First-principles data

According to DFT-r2SCAN, Ba4Nb14O23 (Cmmm) has a density of 6.83 g/cm³, an energy above competing phases of -2 meV/atom, a cohesive energy of 6.74 eV/atom and a states at Fermi level of 0.24 per eV per atom. At the DFT-r2SCAN level, Ni16CuSn3GePTeSe (I4mm) shows a density of 8.86 g/cm³, an energy above competing phases of 23 meV/atom, a cohesive energy of 4.40 eV/atom and a states at Fermi level of 0.43 per eV per atom. At the r2SCAN+rVV10 level, KHTe2O6F2 (P1) shows a density of 3.89 g/cm³, an energy above competing phases of 30 meV/atom and a cohesive energy of 3.73 eV/atom. According to DFT-r2SCAN, CuAg5Zn4Ga2 (Pmm2) has a density of 8.95 g/cm³, an energy above competing phases of 64 meV/atom, a cohesive energy of 2.48 eV/atom and a states at Fermi level of 0.26 per eV per atom. Measurements on Ta2O5 (phase not stated) find a density of 8.02 g/cm³ and a cohesive energy of 7.16 eV per atom (atomization enthalpy at 298 K, from measured heats, thermochemical cycle). At the DFT-r2SCAN level, Ta2O5 (C2/m) shows a density of 7.59 g/cm³, an energy above competing phases of 14 meV/atom and a cohesive energy of 7.38 eV/atom. At the DFT-r2SCAN level, K11La9H2O18 (C2/m) shows a density of 4.35 g/cm³ and a cohesive energy of 5.08 eV/atom. According to DFT-r2SCAN, Hf3Ta2Si3B (P6_3/mcm) has a density of 11.65 g/cm³, a cohesive energy of 6.97 eV/atom and a states at Fermi level of 0.256 per eV per atom. In the lab, Ca3Al2Ge3O12 (Ia-3d) shows a density of 4.37 g/cm³ (garnet, powder, buoyancy in n-octane). According to DFT-r2SCAN, Ca3Al2Ge3O12 (Ia-3d) has a density of 4.36 g/cm³, an energy above competing phases of -53 meV/atom and a cohesive energy of 5.74 eV/atom. At the r2SCAN+rVV10 level, K2SbOF5 (Cm) shows a density of 3.86 g/cm³, an energy above competing phases of 16 meV/atom and a cohesive energy of 4.00 eV/atom. At the r2SCAN+U level, Mg3RuW4O16 (P2/c) shows a density of 7.37 g/cm³ and an energy above competing phases of 38 meV/atom. At the r2SCAN+rVV10 level, Ag2HgGeSe2S2 (C2) shows a density of 6.15 g/cm³, an energy above competing phases of 21 meV/atom and a cohesive energy of 3.09 eV/atom. At the DFT-r2SCAN level, Na2PbS2 (P-3m1) shows a density of 4.33 g/cm³, an energy above competing phases of 22 meV/atom and a cohesive energy of 3.18 eV/atom. Measurements on CdGeO3 (diopside type, C2/c) find a density of 5.7 g/cm³ (direct density measurement). According to DFT-r2SCAN, cadmium metagermanate perovskite (Pnma) has a density of 7.54 g/cm³, an energy above competing phases of 82 meV/atom and a cohesive energy of 4.26 eV/atom. According to DFT-r2SCAN, BeWN2 (Pnnm) has a density of 10.30 g/cm³, an energy above competing phases of 11 meV/atom and a cohesive energy of 6.24 eV/atom. As measured, WO3 (P21/c) has a density of 7.27 g/cm³. At the r2SCAN+U level, tungsten trioxide (P6_3cm) shows a density of 6.37 g/cm³ and an energy above competing phases of 11 meV/atom. At the DFT-r2SCAN level, CdPt3O6 (Cmmm) shows a density of 11.23 g/cm³, an energy above competing phases of -60 meV/atom and a cohesive energy of 4.35 eV/atom.